With r2SCAN+rVV10, we obtain for Sr2RhSb2 (space group C2/m) a states at Fermi level with spin-orbit coupling of 0.62 per eV per atom.
Calculations on MgRh2Ir (space group #44) with DFT-r2SCAN yield a states at Fermi level with spin-orbit coupling of 0.58 per eV per atom and a cohesive energy with spin-orbit coupling of 4.92 eV/atom.